Simulation summary

According to optB88-vdW//rev-vdW-DF2, the surface reaction of acac ligands with adsorbed H₂O to adsorbed Hacac and OH on Rh(100) (Hacac: acetylacetone (enol), acac: acetylacetonate) (remark: the same calculation in rev-vdW-DF2 missed its lab check) has an activation barrier from the separately adsorbed reactants of 0.14 eV.
According to RPBE//rev-vdW-DF2, the AlCl₂* + CuI* → AlCl₂I* + Cu* step on the (101) facet of θ-phase CuAl₂ with Al/Cu termination (remark: the saddle is only one stage's, and another may be higher; DFT didn't follow the whole path) has an activation barrier from the separately adsorbed reactants of 0.18 eV.
At the r2SCAN+rVV10//rev-vdW-DF2 level, the surface step Ir(CH₂CHCH₂)* + O* → Ir(CH₂CHCH)* + OH* on the (100) face of iridium (remark: the same calculation in rev-vdW-DF2 missed its lab check) shows an activation barrier from the separately adsorbed reactants of 0.75 eV.
According to optB88-vdW//rev-vdW-DF2, the Al(CH₃)₃* + CuCl* → Al(CH₃)₃Cl* + Cu* reaction on η2-phase CuAl(001) (Al/Cu-terminated, b < c < a) (remark: the same calculation in rev-vdW-DF2 missed its lab check; only an estimate, as no saddle converged; further bonds break past the saddle) has an activation barrier from the separately adsorbed reactants of 0.60 eV.
At the r2SCAN+rVV10//rev-vdW-DF2 level, the reaction CpZrCl3* + AlH₂* → CpZrCl2* + AlH₂Cl* on the Al-terminated ZrAl₃(110) surface (D0_23 structure) (remark: the same calculation in rev-vdW-DF2 missed its lab check; the barrier may be too low, as DFT didn't follow the whole path) shows an activation barrier from the separately adsorbed reactants of 0.30 eV.
At the optB88-vdW//rev-vdW-DF2 level, cyclo[CCHCH₂CH₂CHCHCH₂CH]_ad + O_ad → cyclo[CCH₂CH₂CHCCHCH₂CH]_ad + OH_ad on the (111) surface of Pt (remark: the same calculation in rev-vdW-DF2 missed its lab check) shows an activation barrier from the separately adsorbed reactants of 1.37 eV.
At the r2SCAN+rVV10//rev-vdW-DF2 level, the reaction MoCp(CO)2(NO)* + O* → Mo(CO)2(NO)* + cyclo[CH(O)CHCHCHCH]* on Mo(321) precovered with 10.8 O per nm² (supercell area of 1.67 nm²) (remark: the same calculation in rev-vdW-DF2 missed its lab check on clean surfaces' barriers; the surface itself rearranges; the layer rearranges into a higher form than its reference, and a lower one may exist; only an estimate, as no saddle converged) shows an activation barrier from the separately adsorbed reactants of 5.97 eV.
According to optB88-vdW//rev-vdW-DF2, the reaction Ru(EtCp)2* + O* → Ru(EtCp)* + cyclo[C(CH2CH3)(O)CHCHCHCH]* on Ru(10-15) precovered with 5.9 O per nm² (supercell area of 1.69 nm²) (remark: the same calculation in rev-vdW-DF2 missed its lab check on clean surfaces' barriers; the layer rearranges into a higher form than its reference, and a lower one may exist; an adsorbate's ring lies on the surface, and has nearly left its metal; an adsorbed state may be short-lived; the search may have missed a lower arrangement of the layer; only an estimate, as no saddle converged) has an activation barrier from the separately adsorbed reactants of 2.08 eV.